At the PBEsol level, AlN (P$\bar{6}$m2, #187) shows an energy difference ΔE with respect to the wurtzite phase of 767.9 meV atom⁻¹.